Computed values

compound & space group & method & lowest plasma frequency of any direction [eV] & highest plasma frequency of any direction [eV] & plasma frequency along a [eV] & plasma frequency along b [eV] & plasma frequency along c [eV] & root-mean-square Fermi velocity [10⁵ m/s] \\
\hline
Hf2MoSi2 & P4/mbm & r2SCAN meta-GGA & 2.41 & 2.51 & 2.51 & 2.51 & 2.41 & 3.81 \\
Zr$_2$AlN MAX phase & - & r2SCAN meta-GGA & 3.77 & 4.27 & 4.27 & 4.27 & 3.77 & 5.33 \\
orthorhombic MnCoSi & Pnma & r2SCAN meta-GGA & 2.77 & 3.11 & 3.11 & 2.77 & 3.05 & 4.35 \\
tetragonal CaV$_3$O$_6$ & P4$_2$/nmc & r2SCAN meta-GGA & 0.66 & 1.59 & 1.59 & 1.59 & 0.66 & 1.47 \\